Simulation summary

r2SCAN predicts that Ru5InSi4 (P4/mmm) (remark: metallic, and in good metals electrons carry most of the heat) has a Pugh's ratio B/G of 2.65, a compressional wave velocity of 6.23 km s⁻¹, a speed of sound (transverse waves) of 3.12 km s⁻¹, an average speed of sound of 3.50 km s⁻¹, a Debye temp. of 441 K and a glass limit of κ_lat of 1.2 W/mK.

r2SCAN predicts that CaPt2AlGe (P4/nmm) (remark: metallic, and in good metals electrons carry most of the heat) has a Pugh's ratio B/G of 6.00, a compressional wave velocity of 3.80 km s⁻¹, a speed of sound (transverse waves) of 1.40 km s⁻¹, an average speed of sound of 1.59 km s⁻¹, a Debye temp. of 179 K and a glass limit of κ_lat of 0.53 W/mK.

r2SCAN predicts that Zr4SnC3 (P63/mmc) (remark: metallic, and in good metals electrons carry most of the heat) has a Pugh's ratio B/G of 1.43, a compressional wave velocity of 6.89 km s⁻¹, a speed of sound (transverse waves) of 4.15 km s⁻¹, an average speed of sound of 4.59 km s⁻¹, a Debye temp. of 547 K and a glass limit of κ_lat of 1.4 W/mK.

r²SCAN+rVV10 predicts that La4SnBiTe2 (P2/m) (remark: metallic, and in good metals electrons carry most of the heat) has a Pugh's ratio B/G of 1.79, a compressional wave velocity of 3.75 km s⁻¹, a speed of sound (transverse waves) of 2.12 km s⁻¹, an average speed of sound of 2.36 km s⁻¹, a Debye temp. of 215 K and a glass limit of κ_lat of 0.42 W/mK.

r2SCAN gives MgGaAl (Pnma) (remark: metallic, and in good metals electrons carry most of the heat) a Pugh's ratio B/G of 2.28, a compressional wave velocity of 5.40 km s⁻¹, a speed of sound (transverse waves) of 2.84 km s⁻¹, an average speed of sound of 3.17 km s⁻¹, a Debye temp. of 359 K and a glass limit of κ_lat of 0.89 W/mK.

r2SCAN predicts that KInS2 (R-3m) has a Pugh's ratio B/G of 1.88, a compressional wave velocity of 4.77 km s⁻¹, a speed of sound (transverse waves) of 2.66 km s⁻¹, an average speed of sound of 2.96 km s⁻¹, a Debye temp. of 306 K and a glass limit of κ_lat of 0.68 W/mK.

r2SCAN predicts that Mg3CoPd2Sn3 (P-62m) (remark: metallic, and in good metals electrons carry most of the heat) has a Pugh's ratio B/G of 2.29, a compressional wave velocity of 4.51 km s⁻¹, a speed of sound (transverse waves) of 2.37 km s⁻¹, an average speed of sound of 2.65 km s⁻¹, a Debye temp. of 301 K and a glass limit of κ_lat of 0.75 W/mK.

r²SCAN+U predicts that CrTaO4 (Cmmm) has a Pugh's ratio B/G of 2.01, a compressional wave velocity of 7.22 km s⁻¹, a speed of sound (transverse waves) of 3.95 km s⁻¹, an average speed of sound of 4.41 km s⁻¹, a Debye temp. of 592 K and a glass limit of κ_lat of 1.7 W/mK.

r²SCAN+rVV10 predicts that BaDyCuTe3 (Cmcm) has a Pugh's ratio B/G of 1.95, a compressional wave velocity of 3.26 km s⁻¹, a speed of sound (transverse waves) of 1.80 km s⁻¹, an average speed of sound of 2.01 km s⁻¹, a Debye temp. of 191 K and a glass limit of κ_lat of 0.39 W/mK.

r2SCAN predicts that Y3Zr4 (P63/m) (remark: metallic, and in good metals electrons carry most of the heat) has a Pugh's ratio B/G of 2.00, a compressional wave velocity of 4.40 km s⁻¹, a speed of sound (transverse waves) of 2.41 km s⁻¹, an average speed of sound of 2.69 km s⁻¹, a Debye temp. of 266 K and a glass limit of κ_lat of 0.57 W/mK.

r2SCAN gives Mg9Si5 (R32) a Pugh's ratio B/G of 1.49, a compressional wave velocity of 7.27 km s⁻¹, a speed of sound (transverse waves) of 4.32 km s⁻¹, an average speed of sound of 4.79 km s⁻¹, a Debye temp. of 530 K and a glass limit of κ_lat of 1.2 W/mK.

r2SCAN predicts that TaNi4Rh (F-43m) (remark: metallic, and in good metals electrons carry most of the heat) has a Pugh's ratio B/G of 1.97, a compressional wave velocity of 5.96 km s⁻¹, a speed of sound (transverse waves) of 3.28 km s⁻¹, an average speed of sound of 3.66 km s⁻¹, a Debye temp. of 476 K and a glass limit of κ_lat of 1.3 W/mK.

r²SCAN+rVV10 predicts that Ba2GaSnN (P21/m) has a Pugh's ratio B/G of 1.73, a compressional wave velocity of 3.71 km s⁻¹, a speed of sound (transverse waves) of 2.12 km s⁻¹, an average speed of sound of 2.36 km s⁻¹, a Debye temp. of 228 K and a glass limit of κ_lat of 0.47 W/mK.

r2SCAN predicts that Y2RuPt (P4/mmm) (remark: metallic, and in good metals electrons carry most of the heat) has a Pugh's ratio B/G of 2.61, a compressional wave velocity of 4.36 km s⁻¹, a speed of sound (transverse waves) of 2.20 km s⁻¹, an average speed of sound of 2.46 km s⁻¹, a Debye temp. of 269 K and a glass limit of κ_lat of 0.66 W/mK.

r²SCAN+rVV10 gives Ni5GeTe2 (I4/mmm) (remark: metallic, and in good metals electrons carry most of the heat) a Pugh's ratio B/G of 1.38, a compressional wave velocity of 3.60 km s⁻¹, a speed of sound (transverse waves) of 2.18 km s⁻¹, an average speed of sound of 2.41 km s⁻¹, a Debye temp. of 286 K and a glass limit of κ_lat of 0.70 W/mK.

r2SCAN predicts that Sc3Mg3Pd2Pt (P-62m) (remark: metallic, and in good metals electrons carry most of the heat) has a Pugh's ratio B/G of 3.92, a compressional wave velocity of 4.53 km s⁻¹, a speed of sound (transverse waves) of 1.98 km s⁻¹, an average speed of sound of 2.23 km s⁻¹, a Debye temp. of 248 K and a glass limit of κ_lat of 0.66 W/mK.